First-principles data

r²SCAN+rVV10 run on Bi₃Sr₅ (P6₃/mcm, hexagonal), face: (0 0 1) finished: area fraction of {0001} facets in the Wulff shape = 4 %
r²SCAN+rVV10 run on CdAl (P-3m1) finished: area fraction of {0001} facets in the Wulff shape = 39 %
r²SCAN+rVV10 run on NiAs-type AlAs (P63/mmc) (remark: with most of the surface rearranged) finished: area fraction of {0001} facets in the Wulff shape = 0.0 %